| crystal | symmetry | case | method | remark | result |
|---|---|---|---|---|---|
| TiAl3-type Pd<sub>3</sub>In | - | point defect Sn<sub>In</sub>, 1/8 substitution | PBEsol | - | substitutional energy -0.32 eV |
| scheelite LiYF<sub>4</sub> | - | (101) face, 9.3 Å slab | HISS | doubtful: the cell's symmetry or starting geometry may have kept it from a lower structure | conduction band minimum below the vacuum level 1.01 eV |
| Pb<sub>2</sub>SnS<sub>3</sub> | #59 | - | r²SCAN | - | theoretical E<sub>g</sub> 0.86 eV |
| SnBiSbTe<sub>4</sub> | #10 | 2D sheet, 2 layers thick | rVV10 | - | theoretical E<sub>g</sub> 0.43 eV |
| LaYRhCu | #216 | (110) face, 4.9 Å slab | r2SCAN+SOC | - | work function Φ 2.62 eV |
| NbTe4 | C2/c | Lu substituting for Nb, 1 in 6 | PBEsol | - | a 9.198 Å; cell length b 9.219 Å; c lattice constant 6.856 Å; mean distance between the dopant and its 8 nearest neighbours 2.994 Å; volumetric strain based on volume per atom 1.480 % |
| Hf<sub>2</sub>Zr<sub>3</sub>SSe<sub>9</sub> | #8 | - | PET-MAD-S 1.6+D3(BJ) (machine-learned potential) | - | ΔH<sub>f</sub> -1.60 eV/atom |
| Rh<sub>3</sub>Zn<sub>2</sub>Al | #65 | (010) face, 12.6 Å slab | PBEsol | - | surface formation energy 2.24 J/m^2 |
| ZrTe2 | C2/m | (010) surface, 3.9 Å film | r²SCAN | - | ionization energy 5.18 eV |
| Zr<sub>4</sub>GaGe<sub>7</sub> | #5 | point defect Zn<sub>Ga</sub>, 1/4 substitution | LDA | doubtful: it includes the strain energy of another functional's geometry | substitutional energy 0.44 eV |
| Ti2Pd2Ni2InAl | P-4m2 | Ag substituting for Pd, 1 in 8 | HSEsol | - | DOS within ~0.4 eV of E<sub>F</sub> 0.528 states/eV per atom |
| Al<sub>5</sub>NP<sub>3</sub>As | #44 | (010) face, 3.8 Å slab | HSE06 | - | conduction band minimum below the vacuum level 3.70 eV |
| CdSiPAs | Cc | - | HISS | - | theoretical lowest direct bandgap 2.076 eV |
| Ti<sub>4</sub>SnTe<sub>8</sub> | #216 | (001) face, 5.6 Å slab | PBEsol | - | largest atomic spin magnetic moment 0.000 μB |
| V<sub>4</sub>Al<sub>5</sub> | #139 | point defect W<sub>V</sub>, 1/12 substitution | r²SCAN | - | a 8.493 Å; c lattice constant 3.568 Å; mean distance between the dopant and its 12 nearest neighbours 2.745 Å; volumetric strain based on volume per atom 0.531 % |
| MgCoB | #129 | (101) face, 11.9 Å slab | HSE06 | - | work function Φ 4.76 eV |
| Sr<sub>2</sub>Cu<sub>4</sub>GaSn<sub>3</sub> | #115 | neutral point defect V<sub>Sn</sub> (4-fold site), simulation box of 30 atoms | PBEsol | - | DOS within ~0.4 eV of E<sub>F</sub> 0.453 states/eV per atom |
| Rh<sub>2</sub>O<sub>3</sub>(II) | - | point defect S<sub>O</sub> (site 1 of 2), 1/24 substitution | SevenNet-0 (machine-learned potential) | - | substitutional energy 2.48 eV |
| Re<sub>2</sub>SSe<sub>2</sub>Te | #2 | 2D sheet, 1-layer slab | vdW-DF3-opt2 | - | ionization energy 5.30 eV |
| beta-MgMoO<sub>4</sub> | - | vanadium replacing Mo (site 2 of 2), 1/4 substitution | PBEsol | - | substitutional energy 1.00 eV |
| AlB2-type VB2 | P6/mmm | S substituting for B, 1 in 16 | r²SCAN | - | substitutional energy 5.79 eV |
| Sb<sub>4</sub>STe<sub>5</sub> | #12 | 2D sheet, 1-layer slab | HSE06+D3 | - | theoretical lowest direct bandgap 1.148 eV |
| MgLa2GeO6 | R-3 | C substituting for Ge, 1 in 4 | HSE06 | - | a 5.523 Å; c lattice constant 13.52 Å; mean distance between the dopant and its 6 nearest neighbours 2.029 Å; volumetric strain based on volume per atom 2.017 % |
| Cu<sub>5</sub>ZnO<sub>8</sub> | #119 | point defect Li<sub>Cu</sub> (4-fold site), 1/10 substitution | r²SCAN | - | DOS within ~0.4 eV of E<sub>F</sub> 0.345 states/eV per atom; spin polarisation of the electronic states near the Fermi level 77.90 %; total spin moment per cell 14 μB; largest atomic spin magnetic moment 0.887 μB |
| In3Ga3N2As4 | Cm | - | HSE06 | - | theoretical energy gap between occupied and unoccupied states 0.030 eV |
| Co<sub>3</sub>Ni | #59 | (100) face, 6.0 Å slab | PBEsol | - | work function Φ 5.13 eV |
| TiMo<sub>11</sub> | #65 | (010) face, 19.9 Å slab | r²SCAN | - | average nearest-neighbour interatomic distance 2.686 Å; z<sub>max</sub> − z<sub>min</sub> of the slab's atomic positions 17.71 Å; smallest interatomic separation 2.616 Å |
| Ba2TiNbO6 | Fm-3m | Pt substituting for Ti, 1 in 4 | PBEsol | doubtful | DOS within ~0.4 eV of E<sub>F</sub> 0.213 states/eV per atom |
| Hf3Se4Te2 | C2/m | - | HISS | - | theoretical largest E<sub>g</sub> near the Fermi energy 0.776 eV; theoretical energy gap between occupied and unoccupied states 0.776 eV |
| NbCuTe<sub>2</sub> | #11 | (001) face, 13.8 Å slab | HISS | doubtful: it includes the strain energy of another functional's geometry | surface formation energy 0.46 J/m^2 |
| SrMgAg2Zn2 | P-3m1 | (10-10) surface, 11.7 Å film | PBEsol | - | theoretical E<sub>g</sub> 0.00 eV |
| Zr<sub>2</sub>Ta<sub>3</sub>Ge<sub>4</sub> | #14 | (010) face, 10.4 Å slab | r2SCAN+SOC | doubtful: it includes the strain energy of another functional's geometry | surface formation energy 2.21 J/m^2 |